{"compound": "Ta/Cu(111) (single adatom, B step, triangular microfacet)", "method": "transition-state theory on PBEsol with r2SCAN+rVV10's prefactor", "remark": "the same calculation in r2SCAN+rVV10 missed its lab check on barriers; the adatom is metastable, as it's lower once it enters or rearranges the surface; functionals disagree on its spin", "hopping rate per path along the step edge, at its foot, at 25 °C [s⁻¹]": 1.6e+06, "hopping rate per path along the step edge, at its foot, at 100 °C [s⁻¹]": 2.7e+07, "hopping rate per path along the step edge, at its foot, at 250 °C [s⁻¹]": 6.6e+08, "hopping rate per path along the step edge, at its foot, at 400 °C [s⁻¹]": 3.9e+09}
{"compound": "Cu/Ru(0001) (single adatom, B step, triangular microfacet)", "method": "transition-state theory on r2SCAN+rVV10 with PBEsol's prefactor", "remark": "this method missed its lab check on barriers; the slab's magnetism may be an artefact", "hopping rate per path along the step edge, at its foot, at 25 °C [s⁻¹]": 15000, "hopping rate per path along the step edge, at its foot, at 100 °C [s⁻¹]": 660000, "hopping rate per path along the step edge, at its foot, at 250 °C [s⁻¹]": 4.8e+07, "hopping rate per path along the step edge, at its foot, at 400 °C [s⁻¹]": 5.2e+08}